Q: What does DFT (PBEsol) give for the (001) face of orthorhombic W₂MoSi₆ (space group C222) (slab thickness = 6.6 Å)?
A: The work function is 4.3 eV.

Task: estimate the DFT (PBEsol) result for Ge substituting for Al (next to 6 Al, 4 Cu and 4 Ru) in Ru2Cu3Al5 (space group C2/m) (20% Ge).
Answer: lattice constant a 12.65 Å, lattice constant b 4.205 Å, lattice constant c 5.085 Å, mean distance from the doped site to its 14 nearest neighbours 2.744 Å and change in volume per atom 0.461 %

Task: estimate the DFT (PBEsol) result for the (11-20) surface of Hf2PtNiGe2 (space group R3m) (6.3 Å film).
Answer: surface energy 2.2 J/m2

Task: estimate the MACE-MPA-0 (machine-learned potential) result for the (110) face of orthorhombic Fe₂PtNi (space group Pmmm) (slab thickness = 6.4 Å).
Answer: surface energy 1.8 J/m2

Q: What does DFT (PBEsol) give for orthorhombic Fe₃NiSi₂ (space group Amm2)?
A: The formation energy is -0.4 eV/atom.

Task: estimate the DFT (LDA) result for trigonal Mg₂CdZn₃S₆ (space group P3m1).
Answer: lattice constant a 3.863 Å and lattice constant c 19.11 Å

Task: estimate the DFT (PBE) result for tetragonal TiHfCN (space group P4/mmm).
Answer: volume 11 Å³/atom

Q: What does HSE03 give for rhombohedral Ca₂ScRuO₆ (space group R3̄)?
A: The largest spin moment on one atom is 2.177 μB.

Q: What does DFT (PBE) give for the (111) face of cubic Au (space group Fm3̄m) (slab thickness = 11.7 Å)?
A: The work function is 5.3 eV.
As measured, the (111) surface of Au (Fm-3m) has a work function of 5.3 eV (single crystal, (111) face).

Task: estimate the LAK result for neutral Ge on the Si site (site 2 of 2) in rhombohedral ordered Sn₀.₂₅Si₀.₂₅Ge₀.₅ (space group R3m) (vs. pure elements, 32 atoms/cell) (remark: doubtful: it includes the strain energy of another functional's geometry).
Answer: formation energy -0.1 eV

Q: What does PET-MAD-S 1.6 (machine-learned potential) give for the (112̄0) face of rhombohedral ordered Sn₀.₅Ge₀.₅Se₀.₅Te₀.₅ (space group R3m) (slab thickness = 4.2 Å)?
A: The surface energy is 0.2 J/m2.

Task: estimate the DFT (r2SCAN) result for the (100) face of tetragonal Cs₂SnBrCl₅ (space group I4mm) (slab thickness = 11.1 Å).
Answer: electron affinity 4.5 eV

Task: estimate the DFT (PBE) result for substitutional N on the O site in PdCoO₂ delafossite (x_N = 7.14%).
Answer: lattice constant a 2.861 Å, lattice constant c 17.82 Å, mean distance from the doped site to its 4 nearest neighbours 1.878 Å and change in volume per atom -0.156 %

Q: What does WC give for orthorhombic Ta₂W₂C₃N (space group Fmm2) (remark: doubtful)?
A: The density of states within about 0.4 eV of the Fermi level is 0.340 states/eV per atom.

Q: What does DFT (PBE) give for the (100) face of orthorhombic ordered PtGe₀.₅Si₀.₅ (space group Pmn2₁) (slab thickness = 9.1 Å)?
A: The density of states within about 0.2 eV of the Fermi level is 0.412 states/eV per atom.

Q: What does DFT (PBEsol) give for rhombohedral MnHgTe₂ (space group R3m) (remark: not the ground state; doubtful)?
A: The density of states within about 0.2 eV of the Fermi level is 0.171 states/eV per atom and the spin polarisation near the Fermi level is -20.48 %.